* c-Si, fluorine interstitial paired with a carbon interstitial, charge 0, spin 1/2, about Cs symmetry, nucleus: Si with 4 Si at 2.34 to 2.36 Å, 3.32 Å from the atom with the most spin, mean of 2 alike: HSE (remark: sensitive to the k-mesh) net spin on the atom (in its Voronoi cell) 0.031 electrons, net s spin on the atom (in its PAW sphere) 0.003 electrons, net p spin on the atom (in its PAW sphere) 0.012 electrons, net d spin on the atom (in its PAW sphere) 0.001 electrons